Simulation summary

Crystal & Symmetry & System & Theory & Sb Mössbauer isomer shift with respect to InSb [mm/s] & eQV_zz(Sb) [mm/s] & Principal EFG component V_zz at the Sb site [×10²¹ V/m²] & Antimony electric field gradient (EFG) asymmetry parameter \\
\hline
K2SrCdBiSb & Pmc21 & 121Sb Mössbauer resonance & r2SCAN+rVV10 & 0.82 & 8.30 & -18.9 & 0.82 \\